DFT results

Crystal; Space group; System; Functional; Remark; Specific surface energy [J m⁻²]
AuCuSn2; Pnnm; (001) surface, 8.6 Å film; PBE+D3; -; 1.02
AgCuCl2; P3m1; (11-20) surface, 3.9 Å film; PBE; -; 0.03
(1 0 0) orthorhombic Sn3Se2Te surface; Immm; slab thickness = 4.4 Å; LDA; doubtful: it includes the strain energy of another functional's geometry; 0.30
(1 0 0) orthorhombic HfTiSi2 surface; Pmn21; slab thickness = 5.5 Å; PW91; doubtful: it includes the strain energy of another functional's geometry; 1.83
HfO2; Pca21; (100) surface, 5.3 Å film; r²SCAN; doubtful: it includes the strain energy of another functional's geometry; 1.47
(1 0 0) tetragonal HgIn2 surface; I4/mmm; slab thickness = 5.1 Å; PBEsol; -; 0.53
Y2Sc3N5; C2/m; (100) surface, 4.8 Å film; PBE; -; 2.88
TiTaSiGe; Cm; (010) surface, 3.6 Å film; PBEsol; doubtful: it includes the strain energy of another functional's geometry; 2.06
(0 1 0) orthorhombic SnSiO4 surface; Cmmm; slab thickness = 13.0 Å; PBEsol; doubtful: it includes the strain energy of another functional's geometry; 1.25
(1 0 0) monoclinic Mg2ZnO3 surface; P21/m; slab thickness = 10.2 Å; LDA; -; 3.00
ZnPtAs2; R3m; (11-20) surface, 4.0 Å film; PBEsol; -; 0.38
(11-20) rhombohedral Li2TaNbO6 surface; R-3; slab thickness = 7.7 Å; MACE-MPA-0+D3(BJ) (machine-learned potential); -; 1.39